Relaxed structures from a DFT study of a Si dangling bond (backed by two Si and one O) near the interface of Al2O3 on Si(001)

They can include metastable forms and reference structures, such as a clean host or a free molecule. Learned potentials proposed many of the starting structures, and made any amorphous part.

A reaction's end (Al54H5O93SSi104, net moment 1 μB), relaxed in HSE06:
257
Lattice="10.8885 0 0 0 10.8885 0 0.0498 0.3116 31.9149" pbc="T T T"
O 1.446 4.251 0.073
O 4.034 7.106 0.127
Si 0.234 5.303 0.539
Si 5.108 5.938 0.537
Si 6.01 10.438 0.51
Si 8.379 2.588 0.557
Si 10.701 0.46 0.691
Si 2.559 3.202 0.716
Si 3.039 8.263 0.727
Si 7.741 8.783 0.664
Si 6.872 1.351 1.846
Si 1.382 6.973 1.815
Si 6.804 6.992 1.848
Si 9.563 4.18 1.885
Si 9.499 9.719 1.898
Si 1.431 1.568 1.976
Si 4.111 4.357 1.987
Si 4.311 9.695 2.004
Si 2.85 0.177 3.238
Si 5.525 2.859 3.151
Si 8.208 5.612 3.165
Si 0.042 8.335 3.178
Si 0.01 2.879 3.33
Si 2.715 5.68 3.313
Si 8.213 0.16 3.355
Si 5.547 8.292 3.375
Si 6.863 4.239 4.542
Si 1.426 9.697 4.55
Si 4.165 1.564 4.597
Si 1.389 4.272 4.643
Si 9.563 6.981 4.561
Si 9.57 1.527 4.686
Si 4.111 6.985 4.67
Si 6.886 9.667 4.706
Si 5.502 5.59 5.936
Si 0.082 0.153 5.956
Si 5.499 0.188 5.984
Si 2.781 2.905 5.96
Si 8.202 2.92 5.976
Si 0.031 5.643 5.968
Si 8.255 8.311 6.008
Si 2.759 8.367 5.975
Si 1.425 1.528 7.318
Si 6.859 1.551 7.344
Si 4.143 4.266 7.309
Si 9.571 4.275 7.332
Si 6.856 6.948 7.323
Si 1.409 7 7.33
Si 4.124 9.715 7.335
Si 9.619 9.699 7.33
Si 2.766 0.174 8.695
Si 8.251 0.179 8.672
Si 0.052 2.894 8.668
Si 5.489 2.926 8.674
Si 2.795 5.635 8.665
Si 8.221 5.621 8.699
Si 5.498 8.336 8.669
Si 0.072 8.362 8.697
Si 4.131 1.558 10.003
Si 1.425 4.268 10.002
Si 6.859 4.262 10.048
Si 9.584 7.015 10.027
Si 6.886 9.694 10.013
Si 9.591 1.538 10.065
Si 4.149 6.985 10.057
Si 1.409 9.712 10.082
Si 5.539 0.224 11.306
Si 0.068 5.65 11.335
Si 2.761 2.891 11.36
Si 8.196 2.89 11.408
Si 5.551 5.651 11.418
Si 2.778 8.344 11.417
Si 8.239 8.355 11.414
Si 0.043 0.174 11.46
Si 4.188 9.79 12.64
Si 4.185 4.21 12.667
Si 9.555 4.335 12.663
Si 6.854 1.498 12.785
Si 1.405 1.578 12.781
Si 1.389 6.968 12.76
Si 6.923 7.007 12.822
Si 9.543 9.71 12.841
Si 2.867 0.214 14.044
Si 10.827 2.975 14.024
Si 2.834 5.551 13.972
Si 5.56 8.516 14.017
Si 5.504 2.888 14.102
Si 8.309 5.609 14.189
Si 10.902 8.309 14.161
Si 8.15 0.164 14.251
Si 4.191 7.065 15.14
Si 1.429 4.208 15.327
Si 1.49 9.721 15.323
Si 9.492 1.677 15.49
Si 6.903 4.196 15.481
Si 4.191 1.686 15.7
Si 9.607 6.963 15.675
Si 6.775 9.695 15.702
Si 0.41 0.571 16.395
Si 5.725 5.936 16.463
Si 2.046 2.272 16.557
H 3.337 5.242 16.641
Si 2.721 8.179 16.574
H 4.418 2.865 16.709
Si 0.546 5.845 16.742
O 1.56 7.102 17.041
Si 7.954 8.089 17.018
Si 5.621 0.444 17.096
Si 7.97 2.723 17.052
O 6.812 6.894 17.266
O 7.005 1.369 17.515
S 4.171 5.1 17.693
H 0.08 0.271 17.816
O 3.614 8.718 17.792
O 2.096 2.377 18.214
O 0.559 5.098 18.205
O 8.493 8.733 18.388
O 8.303 3.341 18.481
O 5.226 0.373 18.737
Al 1.59 0.86 19.287
Al 0.988 3.625 19.29
O 1.47 10.042 19.282
Al 7.029 0.864 19.424
Al 3.754 8.211 19.435
O 8.782 0.574 19.614
O 0.317 2.034 19.72
O 5.453 7.577 19.667
Al 1.143 6.033 19.813
O 2.394 4.584 19.858
O 5.425 4.698 19.917
O 7.939 5.57 19.902
Al 8.647 9.585 19.942
O 2.252 7.455 19.986
Al 6.297 6.137 20.135
O 10.704 7.216 20.133
Al 7.66 3.74 20.173
O 6.589 2.279 20.328
O 6.923 10.136 20.33
Al 4.429 0.208 20.408
Al 0.864 8.783 20.359
O 2.889 1.065 20.494
O 0.082 4.701 20.522
Al 9.817 1.546 20.662
Al 3.911 4.412 20.668
Al 9.167 6.557 20.745
O 4.275 9.395 20.66
O 10.171 9.618 20.82
Al 6.002 8.732 20.976
O 8.107 8.055 21.093
O 9.062 3.071 21.203
O 4.131 3.001 21.689
O 5.247 0.699 21.911
O 6.15 6.57 21.866
Al 2.758 1.918 22.048
O 10.613 0.896 22.072
Al 5.86 2.466 22.088
O 6.939 4.019 22.095
O 3.454 5.489 22.084
O 1.386 9.194 22.122
Al 10.461 4.373 22.17
O 9.097 5.645 22.293
O 1.483 3.149 22.351
Al 10.641 10.002 22.533
O 6.211 9.114 22.739
Al 4.698 6.454 22.824
O 7.371 1.633 22.932
Al 8.217 8.402 22.887
Al 6.673 10.9 22.913
Al 8.326 3.088 23.001
Al 2.191 4.633 23.001
O 0.738 5.594 23.033
Al 7.247 5.541 23.138
O 10.008 8.28 23.193
O 2.15 0.915 23.341
O 3.996 7.951 23.282
O 8.35 10.174 23.263
Al 2.435 8.743 23.417
O 10.07 3.126 23.483
Al 0.399 1.751 23.56
Al 10.913 6.962 23.948
O 5.313 2.706 23.995
O 7.672 7.129 23.985
O 5.508 5.548 24.059
O 7.964 4.314 24.347
Al 4.984 9.167 24.288
O 10.738 10.802 24.265
O 2.991 4.093 24.452
O 5.74 10.806 24.504
O 1.477 7.815 24.582
Al 4.759 4.17 24.73
O 3.205 9.759 24.701
Al 9.123 10.452 24.849
Al 2.162 0.425 25.094
Al 5.093 1.398 25.107
O 1.048 2.021 25.333
O 10.285 6.119 25.36
Al 8.888 5.048 25.609
O 3.46 1.547 25.701
Al 7.404 7.666 25.663
O 5.715 8.281 25.659
O 8.564 9.022 25.721
Al 2.336 3.119 25.873
O 8.545 0.575 26.2
Al 1.998 8.411 26.211
O 1.456 10.196 26.446
O 4.503 4.315 26.504
O 7.747 6.091 26.46
O 5.88 1.986 26.59
O 1.867 4.875 26.602
O 9.885 4.213 26.829
O 3.474 7.419 26.767
Al 0.293 5.723 26.928
Al 3.419 5.685 27.078
Al 7.363 1.35 27.202
O 0.8 7.499 27.192
Al 5.199 8.1 27.431
Al 8.237 9.741 27.374
Al 4.743 2.847 27.703
O 2.762 2.862 27.739
O 7.253 8.276 27.689
Al 0.424 10.851 27.748
Al 9.683 2.969 28.008
O 9.95 9.716 27.958
O 7.974 2.635 28.186
Al 7.629 6.58 28.18
O 7.067 10.871 28.243
O 10.627 1.511 28.342
O 5.662 6.525 28.262
O 4.701 9.412 28.397
Al 10.649 8.126 28.49
O 9.441 6.888 28.555
O 0.521 5.222 28.694
O 4.442 1.34 28.804
Al 1.917 4.187 28.831
O 3.336 5.26 28.853
O 1.805 10.941 28.944
Al 2.715 1.535 28.967
O 5.62 3.765 28.974
Al 5.467 10.738 29.142
O 7.974 5.215 29.297
Al 5.018 5.388 29.426
Al 7.305 3.628 29.54
Al 9.824 5.405 29.629
O 9.912 3.506 29.69
O 1.657 2.701 29.884
O 0.572 8.594 29.884
Al 10.87 2.076 30.181
Al 1.404 9.947 30.387
O 5.72 10.91 30.856
O 0.406 0.443 31.046
O 5.529 5.577 31.041
O 7.549 3.168 31.167
O 10.298 6.01 31.177
H 8.217 8.72 31.198
H 3.409 2.882 31.547
O 2.616 9.621 31.517
O 9.798 2 31.896
